Crystal, Case, Theory, Remark, "Infrared intensity (per cell, field normal to the surface) [km/mol]"
α-cristobalite SiO2(101) with 4.9 single silanols per nm², "band of the Si-O stretch of O bonded to Hf and Si (mixed with the Hf-O stretch of O bonded to Hf and Si; one mode per cell) at the reacting site after the step O-H* + HfCp(NMe2)3 → O-Hf(C5H5)(NMe2)2* + HNMe2, 1.6 nm² cell", PBEsol, not checked against measurements; the product may have lower forms, 140